{"formula": "Zr2Pd2Sn", "sg": "P4/mbm", "xc": "PBEsol+SOC", "average DOS within approximately ±0.2 eV of the Fermi level [states/eV per atom]": 0.491}
{"formula": "Pt4Cd3Al", "sg": "I4/mmm", "xc": "HSE06", "remark": "without LO-TO splitting", "highest phonon wavenumber at q = 0 (without LO–TO splitting) [cm-1]": 247}
{"formula": "CoGe2", "sg": "C2/m", "measured": "CoGe2 (face-centered orthorhombic): density = 7.5 g/cm³", "xc": "r²SCAN", "D_calc [g/cc]": 7.933, "mean nearest-neighbor separation [Å]": 2.392, "cell length a [Å]": 8.313, "unit-cell edge length b [Å]": 3.394, "c-axis lattice parameter [Å]": 7.012, "lattice angle β of the conventional cell [degrees]": 120.2}
{"formula": "Au2GaTe3", "sg": "Cc", "xc": "LDA", "remark": "doubtful: it includes the strain energy of another functional's geometry", "ΔEf [eV atom⁻¹]": 0.05}